Computed values

Task: estimate the r2SCAN+rVV10 result for ScCsTe₂ (#194).
Answer: density 5.09 g/cm^3, E_compound − E_competing phases -36 meV per atom and cohesion energy 3.99 eV/atom

Task: estimate the r2SCAN result for ZnIr₂B₂ (#139).
Answer: density 14.13 g/cm^3, E_compound − E_competing phases 134 meV per atom, cohesion energy 5.84 eV/atom and density of states at the Fermi energy 0.23 per eV per atom

Task: estimate the r2SCAN result for Al2(CN2)3 (C2/m).
Answer: density 2.48 g/cm^3, E_compound − E_competing phases 96 meV per atom and cohesion energy 5.84 eV/atom

Q: What does r2SCAN give for SmCuAs2 (P4/nmm)?
A: The density is 7.79 g/cm^3, the E_compound − E_competing phases is -32 meV per atom and the density of states at the Fermi energy is 0.19 per eV per atom.

Q: What does r2SCAN give for TmAsS (#62)?
A: The density is 7.68 g/cm^3, the E_compound − E_competing phases is -39 meV per atom and the density of states at the Fermi energy is 0.01 per eV per atom.

Q: What does r2SCAN give for LaAlSi (P-6m2)?
A: The density is 4.65 g/cm^3, the cohesion energy is 4.80 eV/atom and the density of states at the Fermi energy is 0.228 per eV per atom.

Q: What does r2SCAN give for PtIr₂Os₂ (#156)?
A: The density is 22.21 g/cm^3, the E_compound − E_competing phases is 48 meV per atom, the cohesion energy is 7.19 eV/atom and the density of states at the Fermi energy is 0.92 per eV per atom.

Q: What does r2SCAN+rVV10 give for ScRbS₂ (#166)?
A: The density is 3.36 g/cm^3, the E_compound − E_competing phases is -59 meV per atom and the cohesion energy is 4.81 eV/atom.

Task: estimate the r2SCAN+rVV10 result for MgLiI₃ (#148).
Answer: density 4.38 g/cm^3 and cohesion energy 2.81 eV/atom

Task: estimate the r2SCAN result for KSiBO₄ (#149).
Answer: density 2.89 g/cm^3 and cohesion energy 5.99 eV/atom

Q: What does r2SCAN+rVV10 give for CsRh2P2 (I4/mmm)?
A: The density is 6.09 g/cm^3, the E_compound − E_competing phases is -129 meV per atom, the cohesion energy is 4.77 eV/atom and the density of states at the Fermi energy is 0.26 per eV per atom.

Task: estimate the r2SCAN result for LaCuGa3 (I4mm).
Answer: density 7.18 g/cm^3, E_compound − E_competing phases -31 meV per atom, cohesion energy 3.88 eV/atom and density of states at the Fermi energy 0.33 per eV per atom

Q: What does r2SCAN give for K3Mg2F7 (I4/mmm)?
A: The density is 2.99 g/cm^3, the E_compound − E_competing phases is 0 meV per atom and the cohesion energy is 4.48 eV/atom.

Q: What does r2SCAN give for FeOs₂Si (#225)?
A: The density is 14.94 g/cm^3, the E_compound − E_competing phases is 39 meV per atom, the cohesion energy is 6.56 eV/atom and the density of states at the Fermi energy is 0.55 per eV per atom.

Q: What does r2SCAN+rVV10 give for PdTe₃ (#166)?
A: The density is 7.84 g/cm^3, the E_compound − E_competing phases is 58 meV per atom, the cohesion energy is 3.17 eV/atom and the density of states at the Fermi energy is 0.59 per eV per atom.

Q: What does r2SCAN give for Ga₂NiSc (#63)?
A: The density is 6.60 g/cm^3, the E_compound − E_competing phases is -44 meV per atom, the cohesion energy is 4.28 eV/atom and the density of states at the Fermi energy is 0.37 per eV per atom.

Task: estimate the r2SCAN result for GdRb₇O₅ (#1).
Answer: density 4.33 g/cm^3, E_compound − E_competing phases 3 meV per atom and cohesion energy 3.42 eV/atom

Task: estimate the r2SCAN+rVV10 result for Pd₅Hf₃Na (#107).
Answer: density 11.02 g/cm^3, E_compound − E_competing phases 104 meV per atom, cohesion energy 5.43 eV/atom and density of states at the Fermi energy 0.59 per eV per atom

Q: What does r2SCAN give for Nb₂Ra₅O₁₀ (#5)?
A: The density is 8.09 g/cm^3, the E_compound − E_competing phases is 30 meV per atom and the cohesion energy is 5.82 eV/atom.

Q: What does r2SCAN+rVV10 give for Na2Po (Fm-3m)?
A: The density is 4.15 g/cm^3, the E_compound − E_competing phases is -153 meV per atom and the cohesion energy is 2.51 eV/atom.
Measurements on Na2Po (Fm-3m) find a density of 4.08 g/cm³ (fluorite type, calculated from lattice parameter).

Task: estimate the vdW-DF3-opt2 result for TiP2S6 (Fdd2).
Answer: density 2.28 g/cm^3 and E_compound − E_competing phases -5 meV per atom

Q: What does r2SCAN+rVV10 give for tellurium chloride pentafluoride (TeClF₅) (#1)?
A: The density is 3.63 g/cm^3, the E_compound − E_competing phases is 9 meV per atom and the cohesion energy is 3.13 eV/atom.

Task: estimate the r2SCAN result for SnGa₂Pt₂ (#194).
Answer: density 11.62 g/cm^3, E_compound − E_competing phases -13 meV per atom, cohesion energy 4.69 eV/atom and density of states at the Fermi energy 0.28 per eV per atom

Q: What does r2SCAN give for Cu₃Bi₅I₁₂ (#146) (no spin)?
A: The density is 5.83 g/cm^3 and the cohesion energy is 2.23 eV/atom.

Q: What does r2SCAN give for Ta₂Ti₅C₂N₆ (#12)?
A: The density is 7.54 g/cm^3, the E_compound − E_competing phases is 76 meV per atom, the cohesion energy is 7.04 eV/atom and the density of states at the Fermi energy is 0.28 per eV per atom.

Task: estimate the r2SCAN result for GaZnNa₃O₄ (#7).
Answer: density 3.52 g/cm^3, E_compound − E_competing phases 120 meV per atom and cohesion energy 3.76 eV/atom

Task: estimate the r2SCAN result for ReLaSi (#129).
Answer: density 9.05 g/cm^3, E_compound − E_competing phases 141 meV per atom, cohesion energy 5.76 eV/atom and density of states at the Fermi energy 0.75 per eV per atom

Task: estimate the r2SCAN result for Co₂NbZrAs₂ (#11).
Answer: density 8.64 g/cm^3, cohesion energy 5.23 eV/atom and density of states at the Fermi energy 0.322 per eV per atom

Task: estimate the r2SCAN+rVV10 result for Cd₂BaP₂ (#164).
Answer: density 5.56 g/cm^3, E_compound − E_competing phases -85 meV per atom and cohesion energy 3.15 eV/atom

Q: What does r2SCAN+rVV10 give for Sn₂Cs₃Br₉ (#156)?
A: The density is 4.48 g/cm^3, the E_compound − E_competing phases is 6 meV per atom and the cohesion energy is 3.03 eV/atom.

Task: estimate the r2SCAN+rVV10 result for beta-lithium nitride.
Answer: density 1.73 g/cm^3, E_compound − E_competing phases -246 meV per atom and cohesion energy 2.88 eV/atom
When Li3N (phase not stated) is measured, the density is 1.27 g/cm³ (hexagonal).

Task: estimate the r2SCAN+rVV10 result for CsCl-type CsBr (Pm-3m).
Answer: density 4.57 g/cm^3, E_compound − E_competing phases -334 meV per atom and cohesion energy 3.19 eV/atom
When it is measured, the density is 4.44 g/cm³ (CsCl type, 293 K) and the cohesive energy is 139.7 kcal/mol (experimental atomization energy per formula unit).